Task: estimate the DFT-r2SCAN result for the (100) surface of NiFe in Pmmn (5.0 Å film) (remark: doubtful: it includes the strain energy of another functional's geometry).
Answer: surface energy γ 2.43 J/m^2

Task: estimate the DFT-PBE result for the (11-20) surface plane of NaBiS2 in R-3m (6.0 Å slab) (remark: doubtful: it includes the strain energy of another functional's geometry).
Answer: surface energy γ 0.61 J/m^2

Task: estimate the EAM (force field) result for the (0 1 0) surface plane of NiAl3 in C2/m (5.6 Å slab).
Answer: surface energy γ 1.38 J/m^2

Task: estimate the SevenNet-0 (machine-learned potential) result for the (1 1 1) surface plane of damiaoite (PtIn2) (18.7 Å slab).
Answer: surface energy γ 0.52 J/m^2

Task: estimate the DFT-PBE result for the (0 0 1) surface plane of Cu2Ni3Sn2 in C2/m (14.5 Å slab).
Answer: surface energy γ 1.04 J/m^2

Task: estimate the DFT-PBEsol result for the (100) surface of TeO2 in P43212 (9.6 Å film).
Answer: surface energy γ 0.48 J/m^2

Task: estimate the vdW-DF result for the (1 1 0) surface plane of MnNi4 in I4/mmm (5.1 Å slab) (remark: doubtful: it includes the strain energy of another functional's geometry).
Answer: surface energy γ 2.54 J/m^2

Task: estimate the WC result for the (1 1 0) surface plane of TiAu4 in I4/m (13.6 Å slab) (remark: doubtful: it includes the strain energy of another functional's geometry).
Answer: surface energy γ 1.40 J/m^2

Q: What does DFT-r2SCAN give for the (11-20) surface of Ga5P3As2 in R3m (5.9 Å film)?
A: The surface energy γ is 0.86 J/m^2.

Q: What does DFT-PBEsol give for the (0 0 1) surface plane of HfGeO4 in I41/a (5.2 Å slab)?
A: The surface energy γ is 1.11 J/m^2.

Task: estimate the PET-OMat-S (machine-learned potential) result for the (0 0 1) surface plane of galena (PbS) in Fm-3m (14.8 Å slab).
Answer: surface energy γ 0.20 J/m^2

Q: What does vdW-DF-C09 give for the (1 0 0) surface plane of FeB-type TiSi in Pnma (6.5 Å slab) (remark: doubtful: it includes the strain energy of another functional's geometry)?
A: The surface energy γ is 2.82 J/m^2.

Q: What does DFT (LDA) give for the (10-10) surface plane of NiAs-type IrSn (13.8 Å slab) (remark: doubtful: it includes the strain energy of another functional's geometry)?
A: The surface energy γ is 1.44 J/m^2.

Q: What does DFT-PBE give for the (1 1 1) surface plane of Ag3Pt in Pm-3m (4.6 Å slab) (remark: doubtful: it includes the strain energy of another functional's geometry)?
A: The surface energy γ is 0.90 J/m^2.

Task: estimate the DFT-PBEsol result for the (1 0 1) surface plane of argutite (GeO2) (9.7 Å slab).
Answer: surface energy γ 1.61 J/m^2

Task: estimate the PET-MAD-S 1.6 (machine-learned potential) result for the (1 1 0) surface plane of rocksalt CaSe (10.4 Å slab).
Answer: surface energy γ 0.92 J/m^2